Simulation summary

With TASK, we obtain for an O vacancy near the interface of GeO2 on Ge(110) (0.3 Å into the amorphous GeO2 from interface 1, at a site bonded to 2 Ge) (remark: one site in one model; shallow levels aren't counted) a charge state of lowest formation energy over the whole Ge band gap of 0.00 e.
Calculations on interstitial H near the Ge(001)/Al2O3 interface (5.8 Å into the amorphous Al2O3 from interface 2, the lower (001) face of Ge against Al2O3, bonded to 1 O at charge +1, bonded to 2 Al at charge -1) with r2SCAN (remark: one site in one model; shallow levels aren't counted; includes a wider rearrangement of the stack) yield a charge state of lowest formation energy over the whole Ge band gap of 1 e.
With HISS, we obtain for interstitial H near the interface of HfO2 on Ge(001) (3.9 Å into the Ge from interface 1, the upper (001) face of Ge against HfO2, bonded to 1 Ge at charge +1, bonded to 1 Ge at charge -1) (remark: one site in one model; shallow levels aren't counted; includes a wider rearrangement of the stack; its depth differs with its charge) a charge state of lowest formation energy over the whole Ge band gap of 1 e.